First-principles data

DFT-r2SCAN gives the (100) surface of PdAuSn6Sb2 [C2] (17.4 Å film) (remark: doubtful: the cells may differ in a second way, such as a distortion that only some of them made, so their differences needn't come from the stated change) a γ_surf of 0.33 J/m².
PET-OMAD-S (machine-learned potential) predicts that the (110) surface of Ca5Ag [P4/mmm] (10.7 Å film) has a γ_surf of 0.47 J/m².
DFT-PBEsol predicts that the (010) Ir3Y2LaMg3 surface [Amm2, no. 38] (thickness t = 18.8 Å) has a γ_surf of 1.35 J/m².
SevenNet-l3i5 (machine-learned potential) predicts that the (11-20) CaSrBa2 surface [R3m, no. 160] (thickness t = 4.2 Å) (remark: doubtful: the cells may differ in a second way, such as a distortion that only some of them made, so their differences needn't come from the stated change) has a γ_surf of 0.19 J/m².
PET-OMat-S (machine-learned potential) gives the (11-20) MoWTi2C4 surface [R3m, no. 160] (thickness t = 4.6 Å) a γ_surf of 2.79 J/m².
r2SCAN+SOC predicts that the (010) surface of Pd5Au [C2/m] (8.3 Å film) (remark: doubtful: it includes the strain energy of another functional's geometry) has a γ_surf of 1.75 J/m².
SG4 predicts that the (10-10) surface of CaMgIn [P-62m] (20.7 Å film) (remark: doubtful: it includes the strain energy of another functional's geometry) has a γ_surf of 0.93 J/m².
DFT-HSE06 gives the (11-20) Zn2HgMgTe4 surface [P3m1, no. 156] (thickness t = 11.0 Å) a γ_surf of 0.19 J/m².
DFT-HSE06 gives the (100) RhLaSiN surface [P4/nmm, no. 129] (thickness t = 4.0 Å) (remark: doubtful: it includes the strain energy of another functional's geometry) a γ_surf of 1.43 J/m².
PBEsol+D3(BJ)-ATM+SOC predicts that the (001) MoUC2 surface [Pnma, no. 62] (thickness t = 11.0 Å) (remark: doubtful: it includes the strain energy of another functional's geometry) has a γ_surf of 3.89 J/m².
DFT-r2SCAN gives the (100) Ag4Pd3 surface [Immm, no. 71] (thickness t = 4.2 Å) a γ_surf of 1.40 J/m².
DFT-HSE06 gives the (110) HgPb2O2Cl2 surface [C2/m, no. 12] (thickness t = 11.0 Å) a γ_surf of 0.27 J/m².
DFT (LDA) gives the (100) surface of CdSnO3 [Pnma] (11.2 Å film) (remark: doubtful: it includes the strain energy of another functional's geometry) a γ_surf of 1.40 J/m².
DFT-PBEsol predicts that the (10-11) Cu2Hf surface [P6/mmm, no. 191] (thickness t = 11.2 Å) has a γ_surf of 1.90 J/m².
PET-OMat-S (machine-learned potential) gives the (101) Ir2RuW3 surface [P4/mmm, no. 123] (thickness t = 5.4 Å) a γ_surf of 2.83 J/m².
DFT-PBEsol predicts that the (110) Pd4RhY5 surface [P4/mmm, no. 123] (thickness t = 9.8 Å) has a γ_surf of 1.16 J/m².
DFT-PBEsol predicts that the (001) surface of Au3CuIn [P21/c] (8.3 Å film) has a γ_surf of 1.04 J/m².
DFT (LDA) gives the (0001) AgPt8 surface [P-31m, no. 162] (thickness t = 20.4 Å) (remark: doubtful: it includes the strain energy of another functional's geometry) a γ_surf of 1.97 J/m².
DFT-PBEsol gives the (10-10) SnMgYb surface [P-62m, no. 189] (thickness t = 19.5 Å) a γ_surf of 1.07 J/m².
DFT-HSE06 predicts that the (10-11) Be2MgP2 surface [P-3m1, no. 164] (thickness t = 14.0 Å) has a γ_surf of 0.59 J/m².
DFT-PBEsol predicts that the (010) surface of LiC2HO2 [P-1] (4.7 Å film) has a γ_surf of 0.29 J/m².
DFT-HSE06 predicts that the (001) surface of potassium hexabromoiridate(IV) [C2/m, no. 12] (thickness t = 11.9 Å) (remark: doubtful: it includes the strain energy of another functional's geometry) has a γ_surf of 0.05 J/m².
DFT-r2SCAN gives the (11-20) surface of MgCdSSe [P3m1] (8.3 Å film) a γ_surf of 0.46 J/m².
DFT (LDA) gives the (110) surface of CoNiAs [F-43m] (7.6 Å film) (remark: doubtful: it includes the strain energy of another functional's geometry) a γ_surf of 1.75 J/m².